crystal & case & method & density of states within about 0.2 eV of the Fermi level [states/eV per atom] \\
\hline
rock salt YAs & on the lattice of YP & WC & 0.119 \\